{"formula": "TaWAl2", "sg": "#6", "xc": "LDA", "volume [Å^3/atom]": 15.3}
{"formula": "Na2GeMoN4", "sg": "#82", "xc": "SOGGA", "volume [Å^3/atom]": 14.1}